CuCdHgAlSe4 (I-4) by DFT (LDA) => cell volume per atom 23.8 Å3/atom